Computed values

RPBE run on orthorhombic Cu4Tm3Ge4(1 2 1) (Immm) (remark: on (121), nearest to Cu and Ge) finished: RPBE energy of NH3 fragments coadsorbed on neighboring sites = -0.41 eV